Computed values

triclinic Ca10InNb5O24 [P1, #1] by r2SCAN with the gap of HSE06, with independent particles => max. principal optical refractive index extrapolated to zero photon energy 2.03, Wemple–DiDomenico oscillator energy 8.9 eV
tetragonal Ba2ThS6 [P4_2/nmc, #137], gap: G0W0 by r2SCAN+rVV10 with the gap of G₀W₀@r2SCAN, with independent particles => max. principal optical refractive index extrapolated to zero photon energy 2.27, Wemple–DiDomenico oscillator energy 7.3 eV
tetragonal NaSr2LaTi4O12 [P-42m, #111] by r2SCAN with the gap of HSE06, with independent particles => max. principal optical refractive index extrapolated to zero photon energy 2.25, Wemple–DiDomenico oscillator energy 7.2 eV
Dion–Jacobson rubidium calcium niobate by r2SCAN with the gap of HSE06, with independent particles => max. principal optical refractive index extrapolated to zero photon energy 2.05, Wemple–DiDomenico oscillator energy 8.6 eV
tetragonal CuGa3As2Te2 [P-4m2, #115] by r2SCAN with the gap of HSE06, with independent particles => max. principal optical refractive index extrapolated to zero photon energy 3.35, Wemple–DiDomenico oscillator energy 3.2 eV
K2La2O(BO3)2 [P21/c] by r2SCAN with the gap of HSE06, with independent particles => max. principal optical refractive index extrapolated to zero photon energy 1.78, Wemple–DiDomenico oscillator energy 11.2 eV
orthorhombic BaLaGa3O7 [Cmm2, #35] by r2SCAN with the gap of HSE06, with independent particles => max. principal optical refractive index extrapolated to zero photon energy 1.83, Wemple–DiDomenico oscillator energy 10.5 eV
SrHfO3 [Pnma] by r2SCAN with the gap of HSE06, with independent particles => max. principal optical refractive index extrapolated to zero photon energy 1.96, Wemple–DiDomenico oscillator energy 10.4 eV
trigonal KAlTiO4 [P31c, #159], gap: own by r2SCAN, with independent particles => max. principal optical refractive index extrapolated to zero photon energy 1.73, Wemple–DiDomenico oscillator energy 8.8 eV
tetragonal strontium zinc silicate [P-42_1m, #113] by r2SCAN with the gap of HSE06, with independent particles => max. principal optical refractive index extrapolated to zero photon energy 1.66, Wemple–DiDomenico oscillator energy 13.1 eV
Pb4Zr3TiO12 [I4mm] by r2SCAN with the gap of HSE06, with independent particles => max. principal optical refractive index extrapolated to zero photon energy 2.34, Wemple–DiDomenico oscillator energy 7.3 eV
Sr3Sc2Ge3O12 [Ia-3d] by r2SCAN with the gap of HSE06, with independent particles => max. principal optical refractive index extrapolated to zero photon energy 1.82, Wemple–DiDomenico oscillator energy 10.9 eV
cubic Zn2Si3O8 [P4_332, #212] by r2SCAN with the gap of HSE06, with independent particles => max. principal optical refractive index extrapolated to zero photon energy 1.75, Wemple–DiDomenico oscillator energy 13.5 eV
Sr3LaTa3O12 [R3m] by r2SCAN with the gap of HSE06, with independent particles => max. principal optical refractive index extrapolated to zero photon energy 2.09, Wemple–DiDomenico oscillator energy 9.1 eV
AgGa2AsSe2 [I-4m2] by r2SCAN with the gap of HSE06, with independent particles => max. principal optical refractive index extrapolated to zero photon energy 2.92, Wemple–DiDomenico oscillator energy 2.9 eV
tetragonal strontium tungstate, gap: G0W0 by r2SCAN with the gap of G₀W₀@r2SCAN, with independent particles => max. principal optical refractive index extrapolated to zero photon energy 1.84, Wemple–DiDomenico oscillator energy 11.5 eV